Computed values

PBEsol gives a Sb atom occupying a Te lattice site (site 2 of 3) in Cd$_{2}$Zn$_{2}$SeTe$_{3}$ (P3m1) (1 of 12 replaced) (remark: doubtful: the moment doesn't fit the electron count, so bands are partly filled on this k-mesh) a total magnetization of the cell of 0.556 μ_B and a maximum atom-resolved spin moment of 0.117 μ_B. PBEsol predicts that a (010)-oriented surface of FePd$_{2}$Ni$_{6}$ (C2/m) (slab thickness = 5.3 Å) has a specific surface energy of 2.45 J/m2. PBEsol gives LaAuAs (P6$_{3}$/mmc) a volume per atom of 23.1 Å³ per atom. HSE06 gives a film with its surfaces parallel to the (010) planes of Hf$_{2}$CuGe (around 8 Å in thickness, indices relative to the ordered structure's axes, outermost Cu exchanged for Zn) an electron work function of 4.18 eV. r2SCAN predicts that a (110)-oriented surface of Fe$_{5}$WSi$_{4}$ (P4/mmm) (slab thickness = 5.8 Å) (remark: doubtful: it includes the strain energy of another functional's geometry) has a specific surface energy of 2.50 J/m2. HSE06 gives LaCrAs$_{2}$ (R$\bar{3}$m) a calculated band gap of 0.00 eV. LDA gives a (11$\bar{2}$0)-oriented surface of Ba$_{2}$H$_{3}$I (P$\bar{3}$m1) (slab thickness = 11.1 Å) (remark: doubtful: it includes the strain energy of another functional's geometry) a specific surface energy of 0.52 J/m2. PBEsol gives a Fe atom occupying a Ni lattice site (next to 4 Cu and 8 Ni) in Ni$_{3}$Cu (C2/m) (1 of 27 replaced) a lattice parameter along the a axis of 8.170 Å, a lattice constant b of 2.462 Å, a c lattice constant of 4.284 Å, an average distance from the dopant site to its 12 nearest neighbors of 2.464 Å and an atomic volume change ΔΩ/Ω$_{0}$ of 0.250 %. HSE12 predicts that AlGa$_{3}$Se$_{2}$S$_{2}$Te$_{2}$ (P1) has a strong-absorption onset (α = 10 μm⁻¹) of 3.482 eV, a reflectivity at 589 nm of 19.15 %, an optical constant n at 589 nm of 2.556, an extinction coefficient at 589 nm of 0.000, an optical constant n at 193 nm of 2.618 and an extinction coefficient at 193 nm of 1.825. PBEsol predicts that Ga$_{2}$AlPSb$_{2}$ (P1) has a lattice parameter along the a axis of 4.171 Å, a lattice constant b of 8.340 Å and a c lattice constant of 9.319 Å. HSE06 gives a Ga atom occupying a Ge lattice site in CuInGeO$_{4}$ (Cc) (1 of 4 replaced) (remark: doubtful: it includes the strain energy of another functional's geometry) a ΔE$_{sub}$ of 0.12 eV. r2SCAN predicts that a film with its surfaces parallel to the (100) planes of ZrTiAs (thickness of about 8 Å, with substitution of the outermost Ti by Sc) has a calculated band gap of 0.00 eV. PBEsol+DMFT gives MgCoPd$_{6}$ (P4/mmm) a largest lasting magnetic moment of any d shell in the paramagnetic regime of 1.850 μ_B and a max. d-shell μ$_{inst}$ of 1.964 μ_B. r2SCAN predicts that an Al atom occupying a Zn lattice site in MgAgZn$_{2}$ (I4/mmm) (1 of 16 replaced) (remark: doubtful: the k-mesh, or the interpolation on it, may be too coarse) has a lattice parameter along the a axis of 4.049 Å and a c lattice constant of 7.853 Å. AM05 predicts that a neutral Rb vacancy in Rb2RhF6 (P-3m1) (27-atom cell) has a calculated largest E$_{g}$ near the Fermi energy of 2.068 eV and a calculated HOMO-LUMO energy gap ΔE$_{HL}$ of 0.000 eV. PET-OMat-S (machine-learned potential) gives a Br atom occupying a Se lattice site (next to 1 Hf and 2 Sn) in Hf$_{2}$ZrSn$_{2}$Se$_{10}$ (P$\bar{1}$) (1 of 20 replaced) (remark: doubtful: it includes the strain energy of another functional's geometry) a ΔE$_{sub}$ of -0.91 eV.